calcium indate (CaIn2O4) in No. 227, (331) surface plane / r²SCAN (remark: may be polar) / specific surface energy: 1.4 J m-2
Hf3CN in R-3, (01-15) surface / r²SCAN / specific surface energy: 2.4 J m-2
NaLiBeF4 in Pnma, (110) surface / r²SCAN / specific surface energy: 0.6 J m-2
Na2CaTi3W3FeCo5As9 in No. 157, (11-24) surface plane, no spin / r²SCAN (remark: may be polar) / specific surface energy: 1.6 J m-2
CuAuBe2 in No. 225, (331) surface plane / r²SCAN / specific surface energy: 1.6 J m-2
TiNb6V4O14 in No. 15, (111) surface plane / r2SCAN+U / specific surface energy: 1.9 J m-2
tungstic oxide (WO3) in No. 227, (210) surface plane / r2SCAN+U / specific surface energy: 0.8 J m-2
CaLaAg2O4 in P4/mmm, (211) surface / GGA-PBEsol (remark: perhaps lowered by a distortion) / specific surface energy: 0.5 J m-2
ZrSnTe3 in No. 148, (0001) surface plane / r²SCAN / specific surface energy: 0.1 J m-2
NO2F in Cc, (31-2) surface / r2SCAN+rVV10 / specific surface energy: 0.1 J m-2
Zn2GeSiSb4 in No. 82, (112) surface plane / r²SCAN / specific surface energy: 0.6 J m-2
K5Te in No. 59, (010) surface plane / r²SCAN / specific surface energy: 0.1 J m-2
BaCaPCl in No. 160, (11-20) surface plane / r²SCAN / specific surface energy: 0.7 J m-2
Fe3Co2Ir3 in No. 123, (101) surface plane / r²SCAN / specific surface energy: 2.8 J m-2
Ca3Al2Sb4 in No. 58, (100) surface plane / r²SCAN / specific surface energy: 0.5 J m-2
Zn2GeP2Te in I-4m2, (101) surface / r2SCAN+rVV10 (remark: may be polar) / specific surface energy: 0.8 J m-2
ScRh2In in No. 139, (100) surface plane / r²SCAN / specific surface energy: 1.7 J m-2
Na2Cd3SnO6 in No. 151, (11-23) surface plane / r²SCAN (remark: may be polar) / specific surface energy: 0.9 J m-2
nitrogen oxide trifluoride (NOF3) in No. 62, (021) surface plane / r2SCAN+rVV10 (remark: perhaps lowered by a distortion) / specific surface energy: 0.0 J m-2
HfTi2Nb4Mo in No. 166, (01-18) surface plane / r²SCAN / specific surface energy: 2.1 J m-2
3R-CaSi2 in R-3m, (20-25) surface / r2SCAN+rVV10 / specific surface energy: 1.1 J m-2
Cs2Se2S in No. 26, (001) surface plane / r²SCAN / specific surface energy: 0.2 J m-2
Mo2Tc in No. 139, (110) surface plane / r2SCAN+rVV10 / specific surface energy: 3.2 J m-2
HfCuSi in No. 62, (210) surface plane / GGA-PBEsol / specific surface energy: 2.0 J m-2
Cu3AlGeS5 in P1, (010) surface / r²SCAN / specific surface energy: 0.5 J m-2
KPaO3 in R-3c, (11-20) surface / r²SCAN / specific surface energy: 1.0 J m-2
(C2H6)(CH4)(HCl)2(PBrF2) in No. 1, (1-10) surface plane / r2SCAN+rVV10 (remark: perhaps lowered by a distortion) / specific surface energy: 0.1 J m-2
Pd3PtZn4 in No. 139, (114) surface plane / r²SCAN / specific surface energy: 1.4 J m-2
Se5S in C2/c, (111) surface / r2SCAN+rVV10 / specific surface energy: 0.2 J m-2
Mg5In2Ga in No. 140, (110) surface plane / DFT-LDA / specific surface energy: 0.7 J m-2
K6LiCoTa4O12F6 in No. 164, (0001) surface plane, no spin / r2SCAN+rVV10 / specific surface energy: 0.6 J m-2
rhombohedral cuprous ferrite, (01-12) surface plane / r2SCAN+rVV10 / specific surface energy: 0.9 J m-2